Computed values

Ruddlesden-Popper Sr2TiO4 in I4/mmm, +1.5% shear strain between [110] and [001] by DFT-r2SCAN (remark: doubtful) → hole eff. mass (directional harmonic avg.) 1.504 m_0
FrMnBi in P4/nmm by DFT-PBEsol → calculated density 7.695 g/cc, mean nearest-neighbour distance 3.132 Å, lattice parameter a 4.724 Å, cell length c 9.415 Å, average of the 4 shortest interatomic distances from the Bi site 2.812 Å
In8Pb3 in C2/m by DFT-r2SCAN (remark: doubtful: the k-mesh, or the interpolation on it, may be too coarse) → lattice parameter a 10.48 Å, unit-cell parameter b 4.957 Å, cell length c 12.19 Å, ∠(a, c) of the conventional cell 105.1 degrees
AuPd3 in Cmmm by DFT (LDA) → density of states N(E) averaged over approximately EF ± 0.2 eV 1.490 states/eV per atom, mean magnitude of the group velocity on the Fermi surface 2.767 10⁵ m/s